Simulation summary

Sn3S2Se4 (R3), sheet, 1 layer by DFT (r2SCAN) -> harmonic mean of the directional hole effective masses 0.828 m_e
TiSiN2O (Cc) by DFT (LDA) (remark: doubtful) -> harmonic mean of the directional hole effective masses 1.986 m_e
gallium(II) sulfide (GaS) (P6₃mc) by MS2 -> harmonic mean of the directional hole effective masses 0.498 m_e
ordered AlP₀.₂As₀.₈ (R3m) by MS2 -> harmonic mean of the directional hole effective masses 0.309 m_e